Computed values

r²SCAN gives BiPd2Y5 (space group I4/mcm, #140) an electrons per atom (filled shells, Y 4d) of 2.0, a band centre from the Fermi level (filled shells, Y 4d) of -1.80 eV, an electrons per atom (filled shells, Pd 4d) of 9.2, a band centre from the Fermi level (filled shells, Pd 4d) of -3.56 eV, an electrons per atom (filled shells, Bi 6s) of 1.6 and a band centre from the Fermi level (filled shells, Bi 6s) of -11.44 eV.
r2SCAN+rVV10 gives GdSr3Sb3 (space group Cc, #9) an electrons per atom (filled shells, Gd 5d) of 1.9, an electrons per atom (filled shells, Gd 4f) of 7.1, a band centre from the valence band top (filled shells, Gd 4f) of -5.86 eV, an electrons per atom (filled shells, Sb 5s) of 1.7, a band centre from the valence band top (filled shells, Sb 5s) of -8.53 eV and an electrons per atom (filled shells, Sb 5p) of 4.6.
r²SCAN predicts that Ga3Ir2RuZr3 (space group P-62m, #189) has an electrons per atom (filled shells, Zr 4d) of 3.0, a band centre from the Fermi level (filled shells, Zr 4d) of -2.64 eV, an electrons per atom (filled shells, Ru 4d) of 7.4, a band centre from the Fermi level (filled shells, Ru 4d) of -2.25 eV, an electrons per atom (filled shells, Ir 5d) of 7.9 and a band centre from the Fermi level (filled shells, Ir 5d) of -3.16 eV.
r²SCAN predicts that Ni6NbGe (space group P-6m2, #187) has an electrons per atom (filled shells, Nb 4d) of 4.4, a band centre from the Fermi level (filled shells, Nb 4d) of -3.54 eV, an electrons per atom (filled shells, Ni 3d) of 8.9, a band centre from the Fermi level (filled shells, Ni 3d) of -2.26 eV, an electrons per atom (filled shells, Ge 4s) of 1.4 and a band centre from the Fermi level (filled shells, Ge 4s) of -10.21 eV.
r²SCAN predicts that RbNdMo2O8 (space group Pbcn) has an electrons per atom (filled shells, Rb 4p) of 6.0, a band centre from the valence band top (filled shells, Rb 4p) of -8.01 eV, an electrons per atom (filled shells, Nd 5d) of 1.1, a band centre from the valence band top (filled shells, Nd 5d) of -2.73 eV, an electrons per atom (filled shells, Mo 4d) of 3.4 and a band centre from the valence band top (filled shells, Mo 4d) of -3.59 eV.
r²SCAN predicts that trimanganese silicide (Mn3Si) (space group Pmm2, #25) has an electrons per atom (filled shells, Mn 3d) of 5.7, a band centre from the Fermi level (filled shells, Mn 3d) of -2.81 eV, an electrons per atom (filled shells, Si 3p) of 3.3 and a band centre from the Fermi level (filled shells, Si 3p) of -4.25 eV.
r²SCAN gives NiBi4S7 (space group C2/m, #12) an electrons per atom (filled shells, Bi 6s) of 1.9, a band centre from the valence band top (filled shells, Bi 6s) of -10.20 eV, an electrons per atom (filled shells, Bi 6p) of 2.2, an electrons per atom (filled shells, Ni 3d) of 8.4, a band centre from the valence band top (filled shells, Ni 3d) of -2.42 eV and an electrons per atom (filled shells, S 3p) of 4.7.
r2SCAN+rVV10 gives Sc3SeBr7 (space group P3m1, #156) an electrons per atom (filled shells, Sc 3d) of 1.6, an electrons per atom (filled shells, Se 4p) of 4.6, a band centre from the valence band top (filled shells, Se 4p) of -0.93 eV, an electrons per atom (filled shells, Br 4p) of 5.4 and a band centre from the valence band top (filled shells, Br 4p) of -1.93 eV.
r²SCAN predicts that AuIr5Y6 (space group Immm, #71) has an electrons per atom (filled shells, Y 4d) of 2.1, a band centre from the Fermi level (filled shells, Y 4d) of -2.85 eV, an electrons per atom (filled shells, Ir 5d) of 8.1, a band centre from the Fermi level (filled shells, Ir 5d) of -2.51 eV, an electrons per atom (filled shells, Au 5d) of 9.6 and a band centre from the Fermi level (filled shells, Au 5d) of -5.34 eV.
r²SCAN gives Al3AgBa2Ge4 (space group P-4m2, #115) an electrons per atom (filled shells, Ge 4s) of 1.4, a band centre from the Fermi level (filled shells, Ge 4s) of -8.65 eV, an electrons per atom (filled shells, Ge 4p) of 3.3 and a band centre from the Fermi level (filled shells, Ge 4p) of -3.00 eV.
r2SCAN+U gives Mn6O7F5 (space group P1) an electrons per atom (filled shells, Mn 3d) of 4.8, a band centre from the valence band top (filled shells, Mn 3d) of -4.12 eV, an electrons per atom (filled shells, O 2p) of 5.0, a band centre from the valence band top (filled shells, O 2p) of -3.55 eV, an electrons per atom (filled shells, F 2p) of 5.7 and a band centre from the valence band top (filled shells, F 2p) of -5.49 eV.
r²SCAN gives PdNa2O2 (space group Immm, #71) an electrons per atom (filled shells, Pd 4d) of 8.6, a band centre from the valence band top (filled shells, Pd 4d) of -2.46 eV, an electrons per atom (filled shells, O 2p) of 5.1 and a band centre from the valence band top (filled shells, O 2p) of -3.23 eV.